First-principles data

O vacancy near the interface of monoclinic HfO$_2$(001) on amorphous SiO$_2$, z = 2.0 Å into amorphous SiO$_2$, with z = 0 at interface 1; TASK (remark: one site in one model; a metastable level in HSE06; a nearby site is lower; a lower state of another sort isn't counted; the same calculation in HSE06 missed its lab check); transition level above valence band of monoclinic HfO2 (+1/0) 3.19 eV